r2SCAN+rVV10 predicts that Bi2SrO4 [C2/m, monoclinic] has a computed band gap of 3.07 eV. HSE gives the (C_As–v_As) defect complex in cubic boron arsenide [F-43m, cubic] (remark: C_As–v_As(-1) can rearrange into a lower defect; v_As(-1) can rearrange into a lower defect) a binding energy (positive if they attract) (Fermi level at the conduction band's bottom) of -0.12 eV.